Formula & Case & Theory & Remark & Result \\
\hline
Te_As at the NiAl(001)/GaAs(001) interface & 1.56×10¹⁴ per cm² & r2SCAN & the reference site may not be converged; a lone dopant may differ; an idealized interface; this method failed its lab check on Si and Ge & segregation energy E$_{seg}$ from the GaAs interior -1.16 eV \\
N substituting for As at the In$_{0.25}$Ga$_{0.75}$As/GaAs(001) heterointerface & 1.56×10¹⁴ per cm² & HSE06 & - & segregation energy E$_{seg}$ from the GaAs interior -0.15 eV; segregation energy E$_{seg}$ from the In$_{0.25}$Ga$_{0.75}$As interior 0.00 eV; partition energy in In$_{0.25}$Ga$_{0.75}$As relative to GaAs -0.15 eV; change in the band offsets of In$_{0.25}$Ga$_{0.75}$As relative to GaAs 0.04 eV \\
TiC(111) contact to 4H-SiC(0001) with interstitial H at the interface & 3.05×10¹⁴ per cm² & HSE06 & a nearly equal site gives another shift; the reference site may not be converged; a lone dopant may differ; an idealized interface; the same calculation in r2SCAN failed its lab check on Si and Ge & interface segregation energy relative to bulk 4H-SiC -2.90 eV; segregation energy E$_{seg}$ from the TiC interior -0.66 eV; energy of transferring the impurity from bulk 4H-SiC into bulk TiC -2.24 eV \\
Bi substituting for Si at the MoSi$_2$(110)/Si(111) interface & 0.49×10¹⁴ per cm² & r2SCAN & the contact is strongly strained; an idealized interface; this method failed its lab check & E$_{seg}$ (from bulk Si) -0.91 eV; segregation energy E$_{seg}$ from the MoSi$_2$ interior -3.72 eV \\